{"formula": "C3H4CuN3S", "sg": "P21/c", "xc": "r2SCAN+rVV10", "hole density of states mass [m_e]": 14, "effective density of valence states at 300 K [per cm³]": 1.3e+21, "distance to the next valence band [eV]": 0.00}
{"formula": "ClGdSe", "sg": "#59", "xc": "r2SCAN+rVV10", "hole density of states mass [m_e]": 2.2, "effective density of valence states at 300 K [per cm³]": 8.4e+19, "distance to the next valence band of its spin [eV]": 0.00}
{"formula": "Cl3GaPb", "sg": "#12", "xc": "r2SCAN+rVV10", "hole density of states mass [m_e]": 3.7, "effective density of valence states at 300 K [per cm³]": 1.8e+20, "distance to the next valence band [eV]": 0.25}
{"formula": "Cl2O2Pb2Zn", "sg": "#12", "xc": "r2SCAN+rVV10", "hole density of states mass [m_e]": 1.2, "effective density of valence states at 300 K [per cm³]": 3.2e+19, "distance to the next valence band [eV]": 0.63}